DFT results

amorphous InGaO_x (In/Ga = 2/1), O atom (neighbours In at 2.19 Å (which has 6 O), In at 2.20 Å (5 O), In at 2.25 Å (6 O), In at 2.30 Å (6 O); 2.02 Å from the defect) at an O vacancy (charge +2; the missing O was bonded to 2 In and 2 Ga; nearest metals Ga at 2.3 Å, Ga at 2.3 Å, In at 2.4 Å, In at 2.4 Å and In at 3.6 Å), 1 eV broadening applied, energy calibrant: measured ZnO peak
functional: r2SCAN with half a core hole
remark: not checked against measurements; a learned potential made the glass
O K-edge absorption intensity at the top of peak 1 of 2 (as a cross section): 1.64 Mb
cross section at the 2nd of 2 maxima in the O K-edge NEXAFS: 0.87 Mb

amorphous In-Ga-Zn oxide (In:Ga:Zn = 4:2:3), O atom (neighbours Ga at 1.83 Å (which has 4 O), Zn at 2.00 Å (4 O), In at 2.11 Å (5 O); 2.72 Å from the defect) at an O vacancy (charge 0; the missing O was bonded to 2 In and 2 Zn; nearest metals Zn at 1.8 Å, In at 1.9 Å, Zn at 2.1 Å, In at 2.4 Å and Ga at 3.4 Å), 1 eV broadening, energy scale calibrated to ZnO's measured peak
functional: r2SCAN with a full core hole
remark: not checked against measurements; a learned potential made the glass
O K-edge absorption intensity at the top of peak 1 of 5 (as a cross section): 0.73 Mb
cross section at the 2nd of 5 maxima in the O K-edge NEXAFS: 0.71 Mb
peak absorption cross section σ_peak at the oxygen K edge (3rd peak out of 5): 0.65 Mb
σ_peak (O K-edge, peak 4 of 5): 0.58 Mb
σ_peak (O K-edge, peak 5 of 5): 0.45 Mb

amorphous InGaO_x (In/Ga = 1/1), O atom (neighbours Ga at 1.84 Å (which has 4 O), Ga at 1.86 Å (4 O), In at 2.16 Å (5 O); 3.61 Å from the defect) at an O vacancy (charge +2; the missing O was bonded to 1 In and 2 Ga; nearest metals Ga at 1.8 Å, In at 1.9 Å, Ga at 2.9 Å, Ga at 3.2 Å and In at 3.7 Å), 1 eV broadening applied, energy calibrant: measured ZnO peak
functional: r2SCAN with half a core hole
remark: not checked against measurements; a learned potential made the glass
O K-edge absorption intensity at the top of peak 1 of 4 (as a cross section): 1.26 Mb
cross section at the 2nd of 4 maxima in the O K-edge NEXAFS: 0.88 Mb
peak absorption cross section σ_peak at the oxygen K edge (3rd peak out of 4): 0.85 Mb
σ_peak (O K-edge, peak 4 of 4): 0.52 Mb

amorphous InGaZnO4 of low density (4.75 g/cm³), O atom (neighbours Ga at 1.82 Å (which has 4 O), Zn at 1.88 Å (3 O), In at 2.54 Å (4 O); 3.37 Å from the defect) at an O vacancy (charge 0; the missing O was bonded to 2 In and 1 Ga; nearest metals In at 1.5 Å, Ga at 1.9 Å, Zn at 3.0 Å, In at 3.1 Å and Ga at 3.4 Å), 1 eV broadening, energy scale calibrated to ZnO's measured peak
functional: r2SCAN with a full core hole
remark: not checked against measurements; a learned potential made the glass; includes a lasting rearrangement of the glass
O K-edge absorption intensity at the top of peak 1 of 3 (as a cross section): 1.33 Mb
cross section at the 2nd of 3 maxima in the O K-edge NEXAFS: 0.50 Mb
peak absorption cross section σ_peak at the oxygen K edge (3rd peak out of 3): 0.58 Mb

amorphous InZnO_x (In/Zn = 1/2), O atom (neighbours Zn at 1.94 Å (which has 5 O), In at 2.10 Å (6 O), In at 2.14 Å (6 O), In at 2.28 Å (5 O)), quenched, defect-free, sample ID 5, 1 eV broadening applied, energy calibrant: measured ZnO peak
functional: r2SCAN with half a core hole
remark: not checked against measurements; a learned potential made the glass
O K-edge absorption intensity at the top of peak 1 of 3 (as a cross section): 0.87 Mb
cross section at the 2nd of 3 maxima in the O K-edge NEXAFS: 0.88 Mb
peak absorption cross section σ_peak at the oxygen K edge (3rd peak out of 3): 0.90 Mb

amorphous 3:1:2 indium-gallium-zinc oxide, O atom (of a hydroxyl; neighbours In at 2.21 Å (which has 5 O), In at 2.26 Å (6 O), In at 2.37 Å (6 O); H at 0.966 Å; 0.97 Å from the defect) at interstitial H (charge +1; as a hydroxyl; nearest metals Ga at 2.7 Å, In at 2.8 Å, In at 2.8 Å, In at 2.8 Å and Zn at 2.9 Å), 1 eV broadening applied, energy calibrant: measured ZnO peak
functional: r2SCAN with half a core hole
remark: not checked against measurements; a learned potential made the glass; includes a lasting rearrangement of the glass
O K-edge absorption intensity at the top of peak 1 of 3 (as a cross section): 1.12 Mb
cross section at the 2nd of 3 maxima in the O K-edge NEXAFS: 0.88 Mb
peak absorption cross section σ_peak at the oxygen K edge (3rd peak out of 3): 0.70 Mb

amorphous 2:1:3 indium-gallium-zinc oxide, O atom (neighbours In at 2.03 Å (which has 6 O), In at 2.19 Å (6 O), In at 2.20 Å (6 O), In at 2.35 Å (5 O)), quenched, defect-free, sample ID 2, 1 eV broadening applied, energy calibrant: measured ZnO peak
functional: LAK with a full core hole on r2SCAN geometries
remark: not checked against measurements; a learned potential made the glass
O K-edge absorption intensity at the top of peak 1 of 3 (as a cross section): 1.13 Mb
cross section at the 2nd of 3 maxima in the O K-edge NEXAFS: 0.77 Mb
peak absorption cross section σ_peak at the oxygen K edge (3rd peak out of 3): 0.61 Mb

amorphous In-Ga oxide (In:Ga = 1:2), O atom (neighbours Ga at 1.88 Å (which has 5 O), Ga at 2.02 Å (6 O), In at 2.17 Å (6 O), In at 2.33 Å (6 O); 2.68 Å from the defect) at an O vacancy (charge +2; the missing O was bonded to 1 In and 2 Ga; nearest metals Ga at 2.1 Å, In at 2.1 Å, Ga at 2.2 Å, Ga at 2.6 Å and Ga at 3.4 Å), 1 eV broadening, energy scale calibrated to ZnO's measured peak
functional: LAK with a full core hole on r2SCAN geometries
remark: not checked against measurements; a learned potential made the glass; includes a lasting rearrangement of the glass
O K-edge absorption intensity at the top of peak 1 of 4 (as a cross section): 1.13 Mb
cross section at the 2nd of 4 maxima in the O K-edge NEXAFS: 0.59 Mb
peak absorption cross section σ_peak at the oxygen K edge (3rd peak out of 4): 0.62 Mb
σ_peak (O K-edge, peak 4 of 4): 0.35 Mb

amorphous InZnO_x (In/Zn = 5/1), O atom (neighbours Zn at 2.01 Å (which has 3 O), In at 2.05 Å (6 O), Zn at 2.09 Å (4 O), In at 2.18 Å (6 O); 2.76 Å from the defect) at an O vacancy (charge 0; the missing O was bonded to 1 In and 2 Zn; nearest metals Zn at 1.6 Å, Zn at 1.6 Å, In at 1.8 Å, In at 3.1 Å and In at 3.6 Å), 1 eV broadening applied, energy calibrant: measured ZnO peak
functional: r2SCAN with a full core hole
remark: not checked against measurements; a learned potential made the glass
O K-edge absorption intensity at the top of peak 1 of 2 (as a cross section): 1.06 Mb
cross section at the 2nd of 2 maxima in the O K-edge NEXAFS: 0.80 Mb

amorphous Ga-Zn oxide (Ga:Zn = 5:1), mean spectrum of 8 random O atoms, defect-free, quenched sample 6, 1 eV broadening, energy scale calibrated to ZnO's measured peak
functional: LAK with a full core hole on r2SCAN geometries
remark: not checked against measurements; a learned potential made the glass
X-ray absorption cross section at the single peak of the oxygen K edge: 1.09 Mb

amorphous 1:1:2 indium-gallium-zinc oxide, O atom (neighbours Ga at 1.96 Å (which has 5 O), Zn at 2.00 Å (4 O), In at 2.06 Å (4 O)), quenched, defect-free, sample ID 8, 1 eV broadening applied, energy calibrant: measured ZnO peak
functional: LAK with a full core hole on r2SCAN geometries
remark: not checked against measurements; a learned potential made the glass
O K-edge absorption intensity at the top of peak 1 of 3 (as a cross section): 0.81 Mb
cross section at the 2nd of 3 maxima in the O K-edge NEXAFS: 0.86 Mb
peak absorption cross section σ_peak at the oxygen K edge (3rd peak out of 3): 0.44 Mb

amorphous 2:3:1 indium-gallium-zinc oxide, O atom (neighbours Ga at 1.84 Å (which has 4 O), Ga at 1.86 Å (4 O), Zn at 2.01 Å (5 O)), quenched, defect-free, sample ID 3, 1 eV broadening applied, energy calibrant: measured ZnO peak
functional: LAK with a full core hole on r2SCAN geometries
remark: not checked against measurements; a learned potential made the glass
O K-edge absorption intensity at the top of peak 1 of 3 (as a cross section): 0.80 Mb
cross section at the 2nd of 3 maxima in the O K-edge NEXAFS: 1.20 Mb
peak absorption cross section σ_peak at the oxygen K edge (3rd peak out of 3): 0.38 Mb

amorphous Ga₂O₃, O atom (neighbours Ga at 1.85 Å (which has 4 O), Ga at 1.94 Å (5 O), Ga at 2.05 Å (5 O); 2.5 Å from the defect) at an O vacancy (charge +2; the missing O was bonded to 3 Ga; nearest metals Ga at 2.2 Å, Ga at 2.5 Å, Ga at 2.5 Å, Ga at 3.0 Å and Ga at 3.6 Å), 1 eV broadening applied, energy calibrant: measured ZnO peak
functional: r2SCAN with a full core hole
remark: not checked against measurements; a learned potential made the glass
O K-edge absorption intensity at the top of peak 1 of 5 (as a cross section): 1.03 Mb
cross section at the 2nd of 5 maxima in the O K-edge NEXAFS: 0.90 Mb
peak absorption cross section σ_peak at the oxygen K edge (3rd peak out of 5): 0.76 Mb
σ_peak (O K-edge, peak 4 of 5): 0.70 Mb
σ_peak (O K-edge, peak 5 of 5): 0.36 Mb

amorphous 1:4:1 indium-gallium-zinc oxide, O atom (neighbours Ga at 1.79 Å (which has 4 O), Ga at 1.88 Å (5 O), Ga at 2.21 Å (5 O); 3.57 Å from the defect) at an O vacancy (charge +2; the missing O was bonded to 1 In, 2 Ga and 1 Zn; nearest metals In at 2.4 Å, Ga at 2.5 Å, Zn at 2.7 Å, Ga at 2.8 Å and Zn at 3.2 Å), 1 eV broadening applied, energy calibrant: measured ZnO peak
functional: r2SCAN with a full core hole
remark: not checked against measurements; a learned potential made the glass; includes a lasting rearrangement of the glass
O K-edge absorption intensity at the top of peak 1 of 3 (as a cross section): 1.21 Mb
cross section at the 2nd of 3 maxima in the O K-edge NEXAFS: 0.71 Mb
peak absorption cross section σ_peak at the oxygen K edge (3rd peak out of 3): 0.45 Mb

amorphous GaZnO_x (Ga/Zn = 1/2), O atom (neighbours Ga at 1.83 Å (which has 4 O), Zn at 1.90 Å (3 O), Zn at 2.01 Å (4 O); 2.82 Å from the defect) at an O vacancy (charge 0; the missing O was bonded to 1 Ga and 3 Zn; nearest metals Zn at 1.5 Å, Ga at 1.7 Å, Zn at 2.0 Å, Zn at 3.1 Å and Zn at 3.2 Å), 1 eV broadening applied, energy calibrant: measured ZnO peak
functional: r2SCAN with a full core hole
remark: not checked against measurements; a learned potential made the glass
O K-edge absorption intensity at the top of peak 1 of 5 (as a cross section): 0.95 Mb
cross section at the 2nd of 5 maxima in the O K-edge NEXAFS: 0.73 Mb
peak absorption cross section σ_peak at the oxygen K edge (3rd peak out of 5): 0.61 Mb
σ_peak (O K-edge, peak 4 of 5): 0.47 Mb
σ_peak (O K-edge, peak 5 of 5): 0.46 Mb

amorphous 2:1:2 indium-gallium-zinc oxide, O atom (neighbours Ga at 1.83 Å (which has 4 O), Ga at 1.93 Å (5 O), In at 2.30 Å (5 O), In at 2.58 Å (7 O)), quenched, defect-free, sample ID 5, 1 eV broadening applied, energy calibrant: measured ZnO peak
functional: LAK with a full core hole on r2SCAN geometries
remark: not checked against measurements; a learned potential made the glass
O K-edge absorption intensity at the top of peak 1 of 3 (as a cross section): 1.14 Mb
cross section at the 2nd of 3 maxima in the O K-edge NEXAFS: 0.70 Mb
peak absorption cross section σ_peak at the oxygen K edge (3rd peak out of 3): 0.65 Mb

amorphous 3:2:1 indium-gallium-zinc oxide, O atom (neighbours Ga at 1.79 Å (which has 4 O), Zn at 1.99 Å (5 O), In at 2.17 Å (6 O); 3.92 Å from the defect) at an O vacancy (charge 0; the missing O was bonded to 2 In, 1 Ga and 1 Zn; nearest metals In at 1.7 Å, Ga at 1.8 Å, Zn at 2.2 Å, In at 2.4 Å and In at 3.4 Å), 1 eV broadening applied, energy calibrant: measured ZnO peak
functional: r2SCAN with half a core hole
remark: not checked against measurements; a learned potential made the glass
O K-edge absorption intensity at the top of peak 1 of 3 (as a cross section): 1.06 Mb
cross section at the 2nd of 3 maxima in the O K-edge NEXAFS: 0.93 Mb
peak absorption cross section σ_peak at the oxygen K edge (3rd peak out of 3): 0.85 Mb

amorphous InZnO_x (In/Zn = 2/1), O atom (neighbours Zn at 2.00 Å (which has 4 O), In at 2.07 Å (6 O), In at 2.15 Å (6 O), Zn at 2.16 Å (5 O)), quenched, defect-free, sample ID 8, 1 eV broadening applied, energy calibrant: measured ZnO peak
functional: r2SCAN with a full core hole
remark: not checked against measurements; a learned potential made the glass
O K-edge absorption intensity at the top of peak 1 of 3 (as a cross section): 0.75 Mb
cross section at the 2nd of 3 maxima in the O K-edge NEXAFS: 0.96 Mb
peak absorption cross section σ_peak at the oxygen K edge (3rd peak out of 3): 0.33 Mb

amorphous InZnO_x (In/Zn = 1/5), O atom (neighbours Zn at 1.92 Å (which has 4 O), Zn at 1.95 Å (3 O), Zn at 2.04 Å (4 O), Zn at 2.08 Å (4 O); 3.32 Å from the defect) at an O vacancy (charge 0; the missing O was bonded to 1 In and 3 Zn; nearest metals Zn at 1.7 Å, In at 1.8 Å, Zn at 2.1 Å, Zn at 2.2 Å and Zn at 3.2 Å), 1 eV broadening applied, energy calibrant: measured ZnO peak
functional: r2SCAN with a full core hole
remark: not checked against measurements; a learned potential made the glass; includes a lasting rearrangement of the glass
O K-edge absorption intensity at the top of peak 1 of 2 (as a cross section): 1.01 Mb
cross section at the 2nd of 2 maxima in the O K-edge NEXAFS: 0.50 Mb

amorphous 3:1:1 indium-gallium-zinc oxide, O atom (neighbours In at 2.03 Å (which has 5 O), In at 2.04 Å (5 O), In at 2.16 Å (6 O); 3.88 Å from the defect) at an O vacancy (charge 0; the missing O was bonded to 1 In and 2 Ga; nearest metals In at 1.4 Å, Ga at 1.8 Å, Ga at 2.3 Å, In at 3.5 Å and In at 3.5 Å), 1 eV broadening applied, energy calibrant: measured ZnO peak
functional: LAK with a full core hole on r2SCAN geometries
remark: not checked against measurements; a learned potential made the glass; it may ionize in a larger cell
O K-edge absorption intensity at the top of peak 1 of 4 (as a cross section): 0.82 Mb
cross section at the 2nd of 4 maxima in the O K-edge NEXAFS: 0.64 Mb
peak absorption cross section σ_peak at the oxygen K edge (3rd peak out of 4): 0.64 Mb
σ_peak (O K-edge, peak 4 of 4): 0.47 Mb

amorphous 1:3:2 indium-gallium-zinc oxide, O atom (neighbours Ga at 1.88 Å (which has 4 O), Ga at 1.96 Å (5 O), In at 2.20 Å (5 O), Zn at 2.37 Å (5 O)), quenched, defect-free, sample ID 5, 1 eV broadening applied, energy calibrant: measured ZnO peak
functional: LAK with a full core hole on r2SCAN geometries
remark: not checked against measurements; a learned potential made the glass
O K-edge absorption intensity at the top of peak 1 of 3 (as a cross section): 1.09 Mb
cross section at the 2nd of 3 maxima in the O K-edge NEXAFS: 0.81 Mb
peak absorption cross section σ_peak at the oxygen K edge (3rd peak out of 3): 0.73 Mb

amorphous 2:1:1 indium-gallium-zinc oxide, O atom (neighbours Zn at 1.96 Å (which has 4 O), In at 2.12 Å (6 O), In at 2.22 Å (6 O), In at 2.32 Å (5 O); 2.15 Å from the defect) at an O vacancy (charge 0; the missing O was bonded to 3 In and 1 Zn; nearest metals In at 1.8 Å, Zn at 2.1 Å, In at 2.3 Å, In at 2.3 Å and Ga at 3.3 Å), 1 eV broadening applied, energy calibrant: measured ZnO peak
functional: LAK with a full core hole on r2SCAN geometries
remark: not checked against measurements; a learned potential made the glass
O K-edge absorption intensity at the top of peak 1 of 3 (as a cross section): 0.89 Mb
cross section at the 2nd of 3 maxima in the O K-edge NEXAFS: 0.64 Mb
peak absorption cross section σ_peak at the oxygen K edge (3rd peak out of 3): 0.42 Mb

amorphous GaZnO_x (Ga/Zn = 2/1), O atom (neighbours Ga at 1.83 Å (which has 4 O), Ga at 1.87 Å (5 O), Zn at 1.95 Å (4 O)), quenched, defect-free, sample ID 1, 1 eV broadening applied, energy calibrant: measured ZnO peak
functional: LAK with a full core hole on r2SCAN geometries
remark: not checked against measurements; a learned potential made the glass
O K-edge absorption intensity at the top of peak 1 of 2 (as a cross section): 1.15 Mb
cross section at the 2nd of 2 maxima in the O K-edge NEXAFS: 0.58 Mb

amorphous Ga-Zn oxide (Ga:Zn = 1:1), O atom (neighbours Ga at 1.86 Å (which has 4 O), Ga at 1.88 Å (4 O), Zn at 2.04 Å (4 O); 3.5 Å from the defect) at an O vacancy (charge 0; the missing O was bonded to 2 Ga and 1 Zn; nearest metals Ga at 1.2 Å, Ga at 1.7 Å, Zn at 2.7 Å, Ga at 3.1 Å and Zn at 3.3 Å), 1 eV broadening, energy scale calibrated to ZnO's measured peak
functional: LAK with a full core hole on r2SCAN geometries
remark: not checked against measurements; a learned potential made the glass
O K-edge absorption intensity at the top of peak 1 of 2 (as a cross section): 1.28 Mb
cross section at the 2nd of 2 maxima in the O K-edge NEXAFS: 0.47 Mb